First-principles data

Calculations on CaLa$_{2}$BiN [No. 123] with r2SCAN+rVV10 yield a spectral extent of optical hyperbolicity of 0.00 eV and an average interband dielectric loss factor ε″ over the 800–2500 nm band of 15.

Calculations on YAg$_{3}$Zn [No. 11] with r²SCAN yield a spectral extent of optical hyperbolicity of 0.00 eV and an average interband dielectric loss factor ε″ over the 800–2500 nm band of 63.

With r²SCAN, we obtain for Sr2Mg3Cu2 [C2/m] a spectral extent of optical hyperbolicity of 0.00 eV and an average interband dielectric loss factor ε″ over the 800–2500 nm band of 39.

Calculations on ScCuZn3 [P21/m] with r²SCAN yield a spectral extent of optical hyperbolicity of 0.00 eV and an average interband dielectric loss factor ε″ over the 800–2500 nm band of 42.

With r²SCAN, we obtain for ScRe2O6 [P21/c] a spectral extent of optical hyperbolicity of 0.25 eV and an average interband dielectric loss factor ε″ over the 800–2500 nm band of 13.

Calculations on LaHfPd$_{2}$ [No. 166] with r²SCAN yield a spectral extent of optical hyperbolicity of 0.00 eV and an average interband dielectric loss factor ε″ over the 800–2500 nm band of 33.

With r²SCAN, we obtain for La$_{2}$Pt$_{5}$Ge [No. 8] a spectral extent of optical hyperbolicity of 0.00 eV and an average interband dielectric loss factor ε″ over the 800–2500 nm band of 35.

With r²SCAN, we obtain for Sr2Ir2Al3 [C2/m] a spectral extent of optical hyperbolicity of 0.00 eV and an average interband dielectric loss factor ε″ over the 800–2500 nm band of 33.